Computed values

| crystal | space group | case | theory | average distance from each atom to its closest neighbor [Å] | vertical distance between the film's topmost and bottommost nuclei [Å] | minimum atomic pair distance r_min [Å] |
|---|---|---|---|---|---|---|
| HfNb₂Sb(001) slab | Cmcm, orthorhombic | 3.6 Å thick film | DFT-r2SCAN | 2.668 | 2.433 | 2.445 |